According to scalar-relativistic r2SCAN, an isolated pair of neutral Cd and Te atoms (lowest electronic state found, relative to the separate atoms) (remark: not checked against measurements) has an interaction potential at an internuclear distance of 0.35 Å of 9257.5 eV, an interaction potential at an internuclear distance of 0.4 Å of 6438.1 eV, an interaction potential at an internuclear distance of 0.45 Å of 4677.4 eV, an interaction potential at an internuclear distance of 0.5 Å of 3479.4 eV, an interaction potential at an internuclear distance of 0.6 Å of 1977.2 eV and an interaction potential at an internuclear distance of 0.7 Å of 1148.3 eV.

According to r2SCAN+rVV10//rev-vdW-DF2, the reaction BH2Br* → BHBr* + H* on Mo(321) (remark: not checked against measurements) has a ΔE_r (each adsorbed species calculated separately) of 0.03 eV.

According to HSE06 (relaxed in HSE06) + transition-state theory with r2SCAN prefactors, H_i in a-In-Ga-Zn-O (In:Ga:Zn = 1:4:1) (174-atom supercell, sample 8) (remark: a learned potential made the glass; the activation energy is too high, to judge by measurements) has an E_a from an Arrhenius fit of the defect diffusivity over 100–400 °C, charge state +1 of 1.46 eV and a log10 D_0 (cm²/s), q = +1, 100–400 °C of -0.3.

At the r2SCAN on r2SCAN+rVV10 geometries level, a surface O atom (bonded to Si, and to Hf of the adsorbate; 0.2 Å below the adsorbate-free surface's top heavy atom) beside the adsorbed product of the step O-Hf(C5H5)(NMe2)2* + O3 → O-Hf(C5H5)(NMe2)(NMeCH2-OOOH)* (earlier: HfCp(NMe2)3 binds at O-H and loses NMe2 as HNMe2) on α-cristobalite SiO2 (101) with silanol number α_OH = 4.9 nm⁻² (single silanols) (surface coverage 0.61 nm⁻²) (remark: the product may have lower forms) shows a Bader atomic charge q(O) in the electronic ground state of -1.47 e and a Q_Bader of O (final state, incl. core-hole charge) of -0.84 e.

At the rev-vdW-DF2 level, CH3N(CH)CH2CN(CH)CH3 adsorbed on Al/Co-terminated CoAl(110) shows a d_min(C–Co), adsorbate C to surface Co of 1.81 angstrom, a d_min(C–Al), adsorbate C to surface Al of 2.24 angstrom, a d_min(N–Al), adsorbate N to surface Al of 1.99 angstrom, a max. C-N bond length (adsorbate) of 1.53 angstrom and a d(C–C) in the adsorbate of 1.52 angstrom.

At the r2SCAN+rVV10 level, the HBr/cubic TaN(100) adsorption system (bare surface, distorted) (coverage 0.65 per nm², reacted: split into Br (on Ta) and H (on Ta), 1 Br-H bond opened) (remark: the thin slab distorts; the surface is metastable, as it has a lower form) shows a total Bader charge on the initial adsorbate atoms of -1.10 e and a work function change upon adsorption of 0.67 eV.

At the ωB97M(2)//PBE0-D3(BJ) level, the gas-phase reaction BH3(AsH3) → BH3 + AsH3 (remark: this method missed its lab check) shows a ΔH_diss(298 K) of the bond of 65.0 kJ/mol.

According to scalar-relativistic LDA, the lithium–iodine neutral-atom pair in isolation (lowest electronic state found, unrestricted calculation) (remark: unlike r2SCAN's) has a N↑ − N↓ at 0.1 Å separation of 0.00.

According to B2GP-PLYP-D3(BJ)//ωB97X-D3(BJ), Cl atom loss from gaseous ZrH2Cl2 to form ZrH2Cl (remark: not checked against measurements; a structure keeps a stray imaginary mode) has a D_0 of 5.24 eV.

At the harmonic transition-state theory on RPBE//rev-vdW-DF2 level, the reaction Ni(iPr-dad)* → Ni* + iPr-dad* on Ni/Si-terminated NiSi(111) (iPr-dad: 1,4-diisopropyl-1,4-diazabutadiene) (remark: the surface itself rearranges; the barrier may be too low, as DFT didn't follow the whole path; the barrier may be far too high, as the path may not begin at the reactant's lowest pose) shows a common logarithm of the rate constant of the back reaction in s⁻¹ per site, at 300 °C and unit coverages of 3.5.

At the r²SCAN level, GaAs:Zn (F-43m, [Zn] = 1.4×10²¹ cm⁻³, 6.25% of the Ga sublattice) (periodically doped with neutral impurities, r2SCAN cell parameters from before doping, excluding SOC) (remark: not checked against measurements) shows a ΔE_V on doping (host-core aligned) of 0.127 eV, a fraction of spectral weight preserved at the valence band edge of 97 %, a projection of the VBM state onto Zn of 3.1 %, a shift of the conduction band minimum on doping, referenced to the host atomic cores of 0.129 eV, a Bloch character retained by the conduction band edge of 97 % and a CBM weight on Zn of 1.6 %.

According to r²SCAN, an O atom (bonded to 3 Ga; 3.63 Å from the defect) at an O vacancy (charge 0; the missing O was bonded to 1 In and 2 Ga; nearest metals Ga at 1.6 Å, Ga at 1.8 Å, In at 2.3 Å, Zn at 2.9 Å and Zn at 3.0 Å) in amorphous InGaZnO4 (remark: not checked against measurements; a learned potential made the glass; with the core hole its sign may differ) has an O 1s binding energy shift in the initial-state approximation, relative to the O mean in the pristine film of 0.03 eV and an initial-state O 1s core-level binding energy shift relative to the same atom in the defect-free structure of -0.05 eV.

According to ωB97M-V/SMD//B3LYP-D4, the aqueous cleavage of the Ge-Ge bond of Ge(OH)3-GeH3 (a cluster model of germanium) by HF (3 further explicit waters, etchant at 1 mol/L, associative path) (remark: this method missed its lab check; ωB97M-V's barriers for Ge and SiGe are far above those from measured etch rates) has a ΔG‡ at 25 °C (maximum rise in G from the reactants or any prior minimum) of 155.8 kJ/mol, a common logarithm of the transition-state theory (TST) rate per bond per second in 1 molar etchant at 25 °C of -14.5 and a log_10 of the per-bond second-order Eyring rate constant (M⁻¹ s⁻¹) at 25 °C in the dilute limit of -14.5.

According to TASK on r2SCAN geometries, GaN (P63mc) with Ge on 2.78% of the N sites (1.2×10²¹ cm⁻³) (periodic array of neutral dopants, at the undoped r2SCAN lattice, no spin-orbit coupling) (remark: not checked against measurements) has a computed E_C − E_V of the undoped host of 2.987 eV.

At the r²SCAN level, a Ga atom (bonded to 4 O at 1.83 to 1.86 Å) in amorphous Ga2O3 (defect-free, quenched sample 1) (remark: such values missed their lab check; a learned potential made the glass) shows a ⁷¹Ga quadrupole coupling C_Q (eQV_zz/h) of -16.9 MHz and a η_Q of 0.58.

At the transition-state theory on optB88-vdW//r2SCAN+rVV10 level, bis(cyclopentadienyl)cobalt adsorbed on a full inhibitor layer of bis(dimethylamino)dimethylsilane (bound by SiMe2(NMe2)2 → SiC6H17N2* + ½ H2; 0.7 per nm²) on clean Co(0001) (cell footprint 1.47 nm², gas pressure set to 10 Pa) (remark: not checked against measurements; with estimated vibrations) shows a log10(equilibrium coverage) of the molecularly adsorbed species at 250 °C, as a fraction of sites and with reactions neglected of -1.9.

At the transition-state theory on HSE06-D3(BJ)//r2SCAN+rVV10 level, the reaction [C4H9O3P]H* + Ru(EtCp)2 → [C4H9O3P]Ru(EtCp)* + EtCpH (Ru(EtCp)2 = bis(ethylcyclopentadienyl)ruthenium) at a full inhibitor layer of butylphosphonic acid (bound by BuPO3H2 + OH* → PC4H10O3* + H2O; 5.6 per nm²) on OH-covered Cu2O(100) (5.6 bridging OH per nm²), a model for native Cu oxide (cell footprint 1.43 nm², gas pressure set to 10 Pa) (remark: not checked against measurements; a surface atom is drawn up, over an unknown barrier; from a constrained structure, not a true saddle; with estimated vibrations) shows a log10 of the reactive uptake coefficient at 250 °C of -82.5.

According to transition-state theory on optB88-vdW//r2SCAN+rVV10, H2O adsorbed on a full inhibitor layer of pivalic acid (bound by tBuCOOH + NH2* → C5H9O2* + NH3; 3.4 per nm²) on amorphous Si3N4 film surface with NH2 and NH site densities of 4.3 and 4.3 nm⁻², respectively (cell footprint 1.16 nm², gas pressure set to 10 Pa) (remark: r2SCAN+rVV10 missed its lab check on layers' densities and losses; one patch of a glass that a learned potential made; the slab has a lower form) has a log10(equilibrium coverage) of the molecularly adsorbed species at 250 °C, as a fraction of sites and with reactions neglected of -8.6.

According to a collision-limit estimate on r2SCAN-D4//PBE0-D3(BJ), the gas-phase reaction BMe2(OEt) → BMe(OEt) + Me (remark: not checked against measurements) has an upper bound on log10(k∞/s⁻¹) at 200 °C of -24.8, an upper bound on log10(k∞/s⁻¹) at 300 °C of -17.2 and an upper bound on log10(k∞/s⁻¹) at 400 °C of -11.8.

At the ωB97M-V//ωB97X-D3(BJ) level, H loss from RuHF3⁺ to give RuF3⁺ in the gas phase (remark: not checked against measurements; a ground state's spin is unsure) shows a 0 K dissociation energy of 2.39 eV.

According to rev-vdW-DF2, the loss of CH3 from Al(CH3CH(CH3)O)(CH3)* to give Al(CH3CH(CH3)O)* and CH3* on the Al-terminated (110) surface of Al3Ti has a breaking Al-C bond distance at the TS of 2.51 angstrom, an absolute value of the transition-state imaginary frequency, frozen slab of 49 cm-1, a net QTAIM charge on the adsorbate in the transition state of -0.74 e and a ZPE correction to the forward barrier of -0.03 eV.

At the r²SCAN level, Nb-doped β-Ga2O3 (C2/m, 4.17% of Ga sites substituted, 1.6×10²¹ cm⁻³) (periodic array of neutral dopants, site beside 6 O, at the undoped r2SCAN lattice, site symmetry m) (remark: not checked against measurements; dopant states pin the Fermi level, so the carrier count is an estimate) shows a shift of the Fermi level relative to the conduction band edge due to spin-orbit coupling (rigid-band undoped host, same electron count) of 0.000 eV.

According to RPBE//rev-vdW-DF2, the reaction Rh(EtCp)(CO)2(g) + 37/2 O3(g) → Rh(s) + 7 CO2(g) + 2 CO(g) + 37/2 O2(g) + 9/2 H2O(g) (remark: this method missed its lab check, putting depositions too far uphill) has an electronic energy change of the reaction, ΔE of -63.56 eV, a thermodynamic driving force as ΔG of reaction at 200 °C, each gas at 1 bar of -71.92 eV, a thermodynamic driving force as ΔG of reaction at 300 °C, each gas at 1 bar of -73.71 eV and a thermodynamic driving force as ΔG of reaction at 400 °C, each gas at 1 bar of -75.45 eV.

According to GGA-PBEsol, rutile TiO2 with 2 La for Ti and 2 Cl for O in 8 formula units (lowest arrangement found, stress-free, space group P1, the ideal rutile cell's axes a ≤ b, single domain at 0 K and fixed strain) (remark: the same calculation in r2SCAN+rVV10 missed its lab check; the rutile cell is probably only metastable; the rutile cell is partly reconstructed; undoped rutile TiO2 comes out much too soft) has a relative permittivity ε_r in the a direction from the D–E chord between ±1 MV/cm of 29.5, an a-axis polarisation induced by a field of 1 MV/cm in the less polarisable sense of 2.52 μC cm⁻², an energy storage density (ESD) at 1 MV/cm in the stiffer of the ±a directions of 1.25 J/cm³, an induced polarization P_ind (1 MV/cm, E ∥ a, softer sense) of 2.53 μC cm⁻² and an energy stored per unit volume at 1 MV/cm along a, in the more easily polarised sense of 1.26 J/cm³.